Computed values

hybrid DFT (HSE06) predicts that a neutral vacancy on the platinum sublattice (site 3 of 4) in Pt$_9$Pd$_2$Zn (P4/mmm) (48 atoms/cell) has a DOS near E$_F$ (about ±0.4 eV) of 0.883 states/eV per atom. r2SCAN+rVV10 gives nickel-site aluminum (site 5 of 5) in VNi$_{12}$Sb$_3$ (P4/mmm) (4.17% Al doping) a DOS near E$_F$ (about ±0.4 eV) of 0.778 states/eV per atom. r2SCAN+rVV10 gives a neutral vacancy on the cobalt sublattice (next to 6 Al and 6 Co) in Co$_2$AgAl$_2$ (R3m) (35 atoms/cell) a DOS near E$_F$ (about ±0.4 eV) of 0.535 states/eV per atom, a spin polarization near E$_F$ of -35.97 %, a net spin magnetization integrated over the cell of 16.69 Bohr magnetons and a highest spin moment of any atom of 1.671 Bohr magnetons. AM05 gives CoNi$_3$Cu$_3$ (R3m) a DOS near E$_F$ (about ±0.4 eV) of 1.012 states/eV per atom, a spin polarization near E$_F$ of -55.72 % and a highest spin moment of any atom of 1.629 Bohr magnetons. r2SCAN+rVV10 gives PtNi$_3$Si$_5$ (P3m1) a DOS near E$_F$ (about ±0.4 eV) of 0.274 states/eV per atom. DFT (PBEsol) gives Ba$_3$TaNbCrO$_9$ (P3m1) a DOS near E$_F$ (about ±0.4 eV) of 0.132 states/eV per atom, a spin polarization near E$_F$ of -78.52 %, a frequency of the highest optical mode at Γ in the computed cell of 721.5 cm^-1 and a highest spin moment of any atom of 2.084 Bohr magnetons. DFT (r2SCAN) predicts that platinum-site palladium in Pt$_3$Bi$_2$Se$_2$ (I2$_1$3) (1 out of 12) has a DOS near E$_F$ (about ±0.4 eV) of 0.249 states/eV per atom. DFT (r2SCAN) predicts that TiFeO$_4$ (I$\bar{4}$m2) has a DOS near E$_F$ (about ±0.4 eV) of 0.150 states/eV per atom, a spin polarization near E$_F$ of 55.37 % and a highest spin moment of any atom of 3.382 Bohr magnetons. DFT (r2SCAN) gives V$_3$P (Pm$\bar{3}$n) a DOS near E$_F$ (about ±0.4 eV) of 0.733 states/eV per atom. PBEsol+SOC predicts that AmCl3 (P63/m) (remark: doubtful) has a DOS near E$_F$ (about ±0.4 eV) of 1.228 states/eV per atom. r2SCAN+D3(BJ) predicts that a neutral vacancy on the magnesium sublattice in ordered Ba$_{2.5}$Sr$_{2.5}$Mg (C2/m) (36 atoms/cell) has a DOS near E$_F$ (about ±0.4 eV) of 1.347 states/eV per atom. DFT (PBEsol) predicts that Ca2FeReO6 (P21/c) (remark: doubtful) has a DOS near E$_F$ (about ±0.4 eV) of 0.363 states/eV per atom and a spin polarization near E$_F$ of -81.54 %. hybrid DFT (HSE06) predicts that a neutral vacancy on the tungsten sublattice (8-fold site) in V$_4$W$_3$Mn (P4/mmm) (32 atoms/cell) has a DOS near E$_F$ (about ±0.4 eV) of 0.606 states/eV per atom. MS-PBEl gives Ti$_3$MoC$_2$N$_2$ (C2) a DOS near E$_F$ (about ±0.4 eV) of 0.353 states/eV per atom. DFT (r2SCAN) gives a neutral vacancy on the vanadium sublattice in a sheet of TiV$_2$Se$_6$ (27 atoms/cell) a DOS near E$_F$ (about ±0.4 eV) of 0.389 states/eV per atom, a spin polarization near E$_F$ of 40.54 %, a net spin magnetization integrated over the cell of 2.782 Bohr magnetons and a highest spin moment of any atom of 1.080 Bohr magnetons. mBEEF gives a neutral vacancy on the silver sublattice in NbAu$_4$Ag (P4/mmm) (24 atoms/cell) a DOS near E$_F$ (about ±0.4 eV) of 0.474 states/eV per atom. DFT (PBEsol) predicts that Fe substituting for Ni in KNa2NiO2 (I4/mmm) (1 in 5) (remark: doubtful: two programs disagree under PBEsol) has a DOS near E$_F$ (about ±0.4 eV) of 0.399 states/eV per atom. DFT (PBEsol) predicts that CaNi$_2$Ga (C2/m) has a DOS near E$_F$ (about ±0.4 eV) of 0.526 states/eV per atom. DFT (PBEsol) predicts that niobium-site zirconium (site 1 of 3) in TiNb$_7$ (I4/mmm) (1 out of 28) has a DOS near E$_F$ (about ±0.4 eV) of 1.498 states/eV per atom. DFT-LDA predicts that a neutral Te-on-Ti antisite in Ti4SnTe8 (I-4m2) (26-atom cell) has a DOS near E$_F$ (about ±0.4 eV) of 0.676 states/eV per atom, a spin polarization near E$_F$ of 15.73 %, a net spin magnetization integrated over the cell of 2.007 Bohr magnetons and a highest spin moment of any atom of 0.904 Bohr magnetons. DFT (r2SCAN) gives CaPd$_3$Au$_2$ (P6/mmm) a DOS near E$_F$ (about ±0.4 eV) of 0.513 states/eV per atom. SCAN+rVV10 gives HfTa2WSi2 (Fmm2) a DOS near E$_F$ (about ±0.4 eV) of 0.564 states/eV per atom. hybrid DFT (HSE06) predicts that germanium-site aluminum (site 7 of 7) in Pt$_5$Ni$_3$Ge$_7$Si (Pm) (1 out of 21) has a DOS near E$_F$ (about ±0.4 eV) of 0.215 states/eV per atom. DFT (PBEsol) predicts that Ti$_2$Mo$_6$CN$_3$ (C2) has a DOS near E$_F$ (about ±0.4 eV) of 0.479 states/eV per atom.